Computed values

When InK$_{5}$Se$_{4}$ (space group Pbca, orthorhombic) is calculated with HSE06 hybrid DFT, the computed minimum direct band gap is 2.80 eV.
When Ba7Sr2Si12O15(CN2)6N8 (space group P1) is calculated with PBE0, the computed minimum direct band gap is 5.79 eV and the volumetric mass density is 3.62 g/cm³.
We ran HSE06 hybrid DFT on PtMgO$_{3}$ (space group C2/m, monoclinic) and found that its computed minimum direct band gap is 3.66 eV.
When Zr$_{3}$YKCs$_{8}$Sb$_{8}$ (space group C2, monoclinic) is calculated with HSE06 hybrid DFT, the computed minimum direct band gap is 1.06 eV and the computed SOC-corrected band gap is 1.04 eV.